With PBE+D3(BJ), we obtain for a neutral missing Cd atom (site 2 of 2) in Cd2HgSe3 (space group P3m1) (24-site supercell) (remark: doubtful) a net spin magnetic moment per cell of 0.262 μ_B and a largest atomic spin magnetic moment of 0.036 μ_B. Calculations on a neutral missing K atom (8-fold site) in K3NbO8 (space group I-42m) (24-site supercell) with r2SCAN+rVV10 yield a net spin magnetic moment per cell of 1 μ_B and a largest atomic spin magnetic moment of 0.109 μ_B.